Calculated properties

α-cristobalite SiO2(101) with 4.9 single silanols per nm², band of the skeletal bend at Mo bonded to three N and O (mixed with the skeletal bend at C bonded to three C and N; Mo-N stretch of N bonded to C and Mo; the higher in wavenumber of 2 such; one mode per cell) at the reacting site after the step O-H* + Mo(NtBu)2(NMe2)2 → O-Mo(NtBu)2(NMe2)* + HNMe2, 1.6 nm² cell
functional: PBEsol
remark: not checked against measurements; the product may have lower forms; rough, from few k-points
infrared intensity (per cell, summed over both in-plane directions): 64 km/mol

amorphous InGaZnO$_4$ with a low mass density of 5.53 g cm⁻³, In atom (bonded to 5 O; 3.90 Å from the defect) at an O vacancy (charge +2; the missing O was bonded to 2 In, 1 Ga and 1 Zn; nearest metals Ga at 2.0 Å, Zn at 2.0 Å, In at 2.2 Å, In at 2.7 Å and In at 2.8 Å)
functional: HSE06 on r2SCAN geometries
remark: such values missed their lab check, which had only other elements; a learned potential made the glass
quadrupole coupling C_Q of ¹¹⁵In: 293 MHz